Calculated properties

Ca6N5V (P63/mcm)
functional: r2SCAN meta-GGA
electron mass (in the ab plane): 15 m_e
electron mass (along c): 0.35 m_e

F8LiLu2Na (Cmcm)
functional: r2SCAN meta-GGA
electron mass (along c): 0.56 m_e
electron mass (along b): 0.60 m_e
electron mass (along a): 0.64 m_e

Al2O7Sb2Sr (R32)
functional: r2SCAN meta-GGA
electron mass (in the ab plane): 0.59 m_e

HfP2O7 (hafnium pyrophosphate) (Pnnm)
functional: r2SCAN meta-GGA
electron mass (along b): 0.73 m_e
electron mass (along c): 0.80 m_e
electron mass (along a): 1.1 m_e